formula; space group; method; heat of formation [eV atom⁻¹]; measured
MgFeAlS4; P3m1; r²SCAN+rVV10; -1.08; -
Sc3InSe6; C2/m; r²SCAN+rVV10; -1.60; -
Sc3InN4; P4/nmm; r2SCAN; -1.61; -
YRh(BO3)2; C2/c; r2SCAN; -2.52; -
Mn2IrPd2Be; Pm; r2SCAN; -0.31; -
ZnSnSb2; R3m; r²SCAN+rVV10; -0.05; -
Cs4NaPbNS3; P-1; r2SCAN; -0.97; -
NiFe2O4; Cm; r²SCAN+U; -1.55; NiFe2O4 (trevorite, Fd-3m): formation enthalpy = -258.1 kcal/mol